| formula | space group | case | theory | remark | result |
|---|---|---|---|---|---|
| nickel chromium gallium oxide Ni$_2$CrGa$_3$O$_8$ | No. 1 | - | PBE+U | - | maximum local spin moment 2.950 μB |
| AuVO4 | C2/c | - | PBE+U | - | maximum local spin moment 0.000 μB |
| thallium chromium vanadium oxide TlCrVO$_4$ | No. 59 | - | PBE+U | - | maximum local spin moment 2.940 μB |
| iron chromium platinum oxide FeCr$_2$PtO$_6$ | No. 65 | - | r2SCAN | - | maximum local spin moment 4.110 μB |
| cobalt vanadium aluminum oxide Co$_3$VAlO$_6$ | No. 8 | - | r2SCAN | - | maximum local spin moment 2.560 μB |
| sodium lanthanum iron oxide NaLa$_2$FeO$_6$ | No. 148 | +2% (11$\bar{2}$0) biaxial strain | HSE06 | - | maximum local spin moment 2.844 μB |
| lanthanum titanium aluminum oxide LaTi$_2$AlO$_6$ | No. 31 | - | HSE06 | - | maximum local spin moment 0.840 μB |
| AlO6Pr2Ti | R-3, No. 148 | under uniaxial strain of +1% in the [0001] direction | r2SCAN | - | maximum local spin moment 2.142 μB |
| szomolnokite (H$_2$FeSO$_5$) | - | [100], [010] shear strain component = +1.5% | PBEsol | not the ground state | maximum local spin moment 3.506 μB; E$_{strain}$ 0.177 meV/atom; stress in shear 0.368 GPa |
| Sr2LaNi3O7 | Pmm2 | - | PBE+U | - | maximum local spin moment 1.670 μB |
| alpha-molybdenum trichloride | No. 12 | -3.6% (001) biaxial strain | r2SCAN+rVV10 | - | maximum local spin moment 1.440 μB |
| Mn$_2$Ag$_3$Ni$_3$ intermetallic | No. 115 | - | LDA | - | maximum local spin moment 3.704 μB |